DFT results

We ran r²SCAN on IrRh3Ge4 (Pm) and found that its interband ε2 (0.5 eV) is 16, its interband ε2 (0.75 eV) is 10, its interband ε2 (1 eV) is 9.4, its interband ε2 (1.25 eV) is 9.9, its interband ε2 (1.5 eV) is 11 and its interband ε2 (2 eV) is 18.